Within HSE06 on r2SCAN geometries, an H atom (neighbours Ga at 1.56 Å (which has 3 O); nearest O at 2.71 and 2.74 Å) at an O vacancy holding one H (charge -1; as H on metal; the missing O was bonded to 1 Ga and 3 Zn; nearest metals Ga at 1.7 Å, Zn at 2.0 Å, Zn at 2.7 Å, Zn at 3.1 Å and Zn at 3.2 Å) in non-crystalline In–Ga–Zn oxide with [In]:[Ga]:[Zn] = 1:3:6 (remark: such values missed their lab check, which had only other elements; a learned potential made the glass; it may ionize in a larger cell; metals trap two of the electrons, and in HSE06 such forms are almost never as stable as charge +1) is found to have a quadrupole coupling C_Q of ²H of 0.073 MHz and a field-gradient asymmetry η of 0.07.
Within DFT (r2SCAN), an H atom (of a hydroxyl; nearest O at 0.975 and 2.48 Å; its O has Ga at 1.93 Å (which has 4 O), In at 2.35 Å (6 O)) at interstitial H (charge +1; as a hydroxyl; nearest metals Ga at 2.4 Å, In at 2.6 Å, In at 2.8 Å, Zn at 2.9 Å and Ga at 3.1 Å) in amorphous InGaZnO4 (cooled at 270 K/ps) (remark: such values missed their lab check, which had only other elements; a learned potential made the glass) is found to have a quadrupole coupling C_Q of ²H of 0.274 MHz and a field-gradient asymmetry η of 0.02.